First-principles data

Crystal & Symmetry & Case & Method & Remark & Result \\
\hline
In interstitial in a-Si2N2O & - & charge state 0, averaged over the lowest-energy site in each cell & DD-PBE0 on r2SCAN geometries & not checked against measurements; a learned potential made the glass; charge or spin leaves the guest in some cells; the guest binds to a flaw of the glass in some cells & solution energy (against a free In atom) -0.15 eV \\
the gas-phase reaction MoCl5(thf) → MoCl5 + THF & - & thf: tetrahydrofuran & CCSD(T)//PBE0-D3(BJ) & - & bond dissociation enthalpy at 298 K 85.6 kJ/mol \\
gaseous AlH2(OH) & - & name: dihydrido(hydroxo)aluminium & ωB97M-V//ωB97X-D3(BJ) & the ion is at best metastable & Al 3p share of the extra electron's orbital in the relaxed anion 65 %; Al 3s share of the extra electron's orbital in the relaxed anion 14 %; H 1s share of the extra electron's orbital in the relaxed anion 6 %; O 2p share of the extra electron's orbital in the relaxed anion 6 %; share of the extra electron's orbital in the relaxed anion that lies outside the free atoms' occupied shells 9 %; root-mean-square radius of the extra electron's orbital in the relaxed anion 2.4 Å \\
diamond cubic Si & Fd-3m & W on Si's site, neutral, 2 unpaired electrons, 1e20 defects/cm³ & HSE06 (partly with r2SCAN force constants) + T-matrix and Boltzmann transport & the same calculation in r2SCAN missed its lab check; leaves out scattering by the defect's spin or reorientation; from a small supercell, whose images affect the defect strongly & lattice thermal conductivity at 200 K 74.6 W/(m K); lattice thermal conductivity at 400 K 47.4 W/(m K); lattice thermal conductivity at 600 K 35.6 W/(m K) \\
Li2IrGa & F-43m & structure optimized with r2SCAN & DFT-r2SCAN & - & ballistic conductance per area (across the (001) plane) 0.747 ×10¹⁵ S/m²; ballistic conductance per area (across the (110) plane) 0.725 ×10¹⁵ S/m²; ballistic conductance per area (across the (111) plane) 0.715 ×10¹⁵ S/m² \\
gas-phase reaction Ru(allyl)2(cod) + H2 → Ru(allyl)H(cod) + propene & - & cod: 1,5-cyclooctadiene & PBE0-D3(BJ) & - & magnitude of the transition state's imaginary frequency 662 cm-1; H-H distance in the transition state (breaking bond) 1.908 Å; Ru-C distance in the transition state (breaking bond) 2.222 Å; C-H distance in the transition state (forming bond) 1.631 Å; Ru-H distance in the transition state (forming bond) 1.589 Å \\
zincblende AlN with 4.17% Sc cation substitution & - & fully relaxed, single Al46Sc2N48 SQS & DFT (LDA) & not checked against measurements & energy relative to the wurtzite phase 51.2 meV per formula unit \\
gas-phase dissociative electron attachment e⁻ + InMe2(tBu) → InMe2 + tBu⁻ & - & - & PBE0-D3(BJ)//ωB97X-D3(BJ) & not checked against measurements & thermochemical threshold energy at 0 K 2.26 eV \\
InGaZnO4 quenched into the amorphous state at 270 K ps⁻¹ & - & H on metal at an O vacancy holding one H (charge -1; with two electrons trapped on metals) & LAK on r2SCAN geometries & such values missed their lab check, which had only other elements; a learned potential made the glass; most sites may ionize in a larger cell; some sites aren't minima in HSE06; most sites include a lasting rearrangement of the glass; most sites are probably less stable than at charge +1 & size of the quadrupole coupling C_Q of ²H (mean over 22 sites) 0.068 MHz; size of the quadrupole coupling C_Q of ²H (lowest of 22 sites) 0.039 MHz; size of the quadrupole coupling C_Q of ²H (highest of 22 sites) 0.103 MHz; scatter (1σ) of the size of the quadrupole coupling C_Q of ²H (over 22 sites) 0.019 MHz; size of the quadrupole coupling C_Q of ²H (mean over the 6 sites where it's bonded to 1 Ga) 0.079 MHz; size of the quadrupole coupling C_Q of ²H (mean over the 3 sites where it's bonded to 1 Ga and 1 Zn) 0.070 MHz \\
tetragonal moly disilicide & - & substitutional Be on the Mo site (Be_Mo) & DFT-PBEsol & not checked against measurements & relaxation volume -0.8 Å³; slope of the formation energy with tensile biaxial strain in the (001) plane -27 meV/%; slope of the formation energy with tensile strain under uniaxial stress along [100] -10 meV/% \\
TaN & P-6m2 & interstitial W & DFT-r2SCAN & not checked against measurements & solution energy (against bulk W) 14.63 eV \\
hydroxylated monoclinic ZrO2(-111), with 4.5 bridging OH per nm², carrying the product of Mo(CO)6 → Mo(CO)5* + CO & - & reaction Mo(CO)5* + H2 → Mo(CO)5(H2) (which leaves the surface), at a gas pressure of 10 Pa, in a 1.33 nm² simulation cell & transition-state theory on optB88-vdW//r2SCAN+rVV10 & not checked against measurements & log10 of the net rate per site in s⁻¹, ignoring competing reactions (150 °C) -6.9; log10 of the net rate per site in s⁻¹, ignoring competing reactions (250 °C) -4.9; log10 of the net rate per site in s⁻¹, ignoring competing reactions (350 °C) -3.6; log10 of the net rate per site in s⁻¹, ignoring competing reactions (450 °C) -2.6 \\